{"formula": "orthorhombic SrLaSi2", "sg": "Amm2, No. 38", "xc": "r2SCAN meta-GGA", "remark": "metallic, and in good metals electrons carry most of the heat", "bulk modulus divided by modulus of rigidity": 1.46, "longitudinal sound velocity [km/s]": 4.94, "transverse sound velocity [km/s]": 2.95, "mean acoustic wave velocity [km/s]": 3.27, "Debye temperature θD [K]": 326, "minimum phonon thermal conductivity [W/m·K]": 0.68}
{"formula": "tetragonal NiIrAs", "sg": "P4/nmm, No. 129", "xc": "r2SCAN meta-GGA", "remark": "metallic, and in good metals electrons carry most of the heat", "bulk modulus divided by modulus of rigidity": 3.77, "longitudinal sound velocity [km/s]": 4.75, "transverse sound velocity [km/s]": 2.10, "mean acoustic wave velocity [km/s]": 2.37, "Debye temperature θD [K]": 298, "minimum phonon thermal conductivity [W/m·K]": 0.89}
{"formula": "tetragonal Nb4NiBi2", "sg": "I4/mcm, No. 140", "xc": "r2SCAN meta-GGA", "remark": "metallic, and in good metals electrons carry most of the heat", "bulk modulus divided by modulus of rigidity": 2.03, "longitudinal sound velocity [km/s]": 4.32, "transverse sound velocity [km/s]": 2.36, "mean acoustic wave velocity [km/s]": 2.63, "Debye temperature θD [K]": 289, "minimum phonon thermal conductivity [W/m·K]": 0.69}
{"formula": "rhombohedral CaCo3Si7", "sg": "R-3c, No. 167", "xc": "r2SCAN meta-GGA", "remark": "metallic, and in good metals electrons carry most of the heat", "bulk modulus divided by modulus of rigidity": 1.52, "longitudinal sound velocity [km/s]": 7.80, "transverse sound velocity [km/s]": 4.62, "mean acoustic wave velocity [km/s]": 5.12, "Debye temperature θD [K]": 644, "minimum phonon thermal conductivity [W/m·K]": 1.7}
{"formula": "monoclinic CaAgScTe3", "sg": "C2/m, No. 12", "xc": "r2SCAN+rVV10", "bulk modulus divided by modulus of rigidity": 2.20, "longitudinal sound velocity [km/s]": 3.73, "transverse sound velocity [km/s]": 1.98, "mean acoustic wave velocity [km/s]": 2.22, "Debye temperature θD [K]": 217, "minimum phonon thermal conductivity [W/m·K]": 0.46}
{"formula": "hexagonal ordered TaTe1.5Se0.5", "sg": "P-6m2, No. 187", "xc": "r2SCAN+rVV10", "remark": "metallic, and in good metals electrons carry most of the heat", "bulk modulus divided by modulus of rigidity": 1.56, "longitudinal sound velocity [km/s]": 2.90, "transverse sound velocity [km/s]": 1.70, "mean acoustic wave velocity [km/s]": 1.89, "Debye temperature θD [K]": 189, "minimum phonon thermal conductivity [W/m·K]": 0.40}
{"formula": "orthorhombic La4SiO2", "sg": "Cmcm, No. 63", "xc": "r2SCAN meta-GGA", "remark": "metallic, and in good metals electrons carry most of the heat", "bulk modulus divided by modulus of rigidity": 1.93, "longitudinal sound velocity [km/s]": 4.61, "transverse sound velocity [km/s]": 2.55, "mean acoustic wave velocity [km/s]": 2.84, "Debye temperature θD [K]": 299, "minimum phonon thermal conductivity [W/m·K]": 0.67}
{"formula": "monoclinic Ca2MnAlO6", "sg": "P2_1/c, No. 14", "xc": "r2SCAN+U", "remark": "metallic, and in good metals electrons carry most of the heat", "bulk modulus divided by modulus of rigidity": 1.87, "longitudinal sound velocity [km/s]": 8.78, "transverse sound velocity [km/s]": 4.90, "mean acoustic wave velocity [km/s]": 5.46, "Debye temperature θD [K]": 747, "minimum phonon thermal conductivity [W/m·K]": 2.2}
{"formula": "monoclinic C2H3CuN4", "sg": "P2_1/c, No. 14", "xc": "r2SCAN+rVV10", "bulk modulus divided by modulus of rigidity": 2.81, "longitudinal sound velocity [km/s]": 4.50, "transverse sound velocity [km/s]": 2.21, "mean acoustic wave velocity [km/s]": 2.48, "Debye temperature θD [K]": 355, "minimum phonon thermal conductivity [W/m·K]": 1.1}
{"formula": "orthorhombic Sc2SiSe", "sg": "Cmcm, No. 63", "xc": "r2SCAN meta-GGA", "remark": "metallic, and in good metals electrons carry most of the heat", "bulk modulus divided by modulus of rigidity": 1.48, "longitudinal sound velocity [km/s]": 6.42, "transverse sound velocity [km/s]": 3.83, "mean acoustic wave velocity [km/s]": 4.24, "Debye temperature θD [K]": 472, "minimum phonon thermal conductivity [W/m·K]": 1.1}
{"formula": "tetragonal Nb2MoRh9", "sg": "P4/mmm, No. 123", "xc": "r2SCAN meta-GGA", "remark": "metallic, and in good metals electrons carry most of the heat", "bulk modulus divided by modulus of rigidity": 1.74, "longitudinal sound velocity [km/s]": 6.51, "transverse sound velocity [km/s]": 3.71, "mean acoustic wave velocity [km/s]": 4.12, "Debye temperature θD [K]": 505, "minimum phonon thermal conductivity [W/m·K]": 1.3}
{"formula": "tetragonal BaMg9Zn2", "sg": "I4_1/amd, No. 141", "xc": "r2SCAN meta-GGA", "remark": "metallic, and in good metals electrons carry most of the heat", "bulk modulus divided by modulus of rigidity": 1.20, "longitudinal sound velocity [km/s]": 5.31, "transverse sound velocity [km/s]": 3.34, "mean acoustic wave velocity [km/s]": 3.68, "Debye temperature θD [K]": 382, "minimum phonon thermal conductivity [W/m·K]": 0.81}